interstitial O defect in the near-interface region of a SiO2/4H-SiC(11-20) stack, 1.4 Å into the 4H-SiC from interface 1, bonded to 2 Si at charge +2, bonded to 3 Si at charge -2 / HSE (remark: one site in one model; one charge is only metastable; includes a wider rearrangement of the stack; the defect moves or rebonds away from this site; this method missed its lab check; includes rebonding) / vertical level above valence band of 4H-SiC (charge -2 to -1): 2.09 eV / relaxation energy after the vertical transition (charge -2 to -1): 1.16 eV / mass-weighted displacement ΔQ between the charge states (-1/-2): 6.2 amu^½ Å
interstitial C defect in the near-interface region of an Al2O3/4H-SiC(0001) stack, 3.6 Å into the 4H-SiC from interface 2, the C face, (000-1), of 4H-SiC against Al2O3, bonded to 1 C + 3 Si at charge +2, bonded to 1 C + 3 Si at charge -2 / HSE (remark: one site in one model; a metastable level; includes a wider rearrangement of the stack; not converged with the cell's size; this method missed its lab check) / vertical level above valence band of 4H-SiC (charge +1 to 0): 1.78 eV / relaxation energy after the vertical transition (charge +1 to 0): 0.92 eV / vertical level above valence band of 4H-SiC (charge 0 to +1): 0.01 eV / relaxation energy after the vertical transition (charge 0 to +1): 0.85 eV / mass-weighted displacement ΔQ between the charge states (+1/0): 1.7 amu^½ Å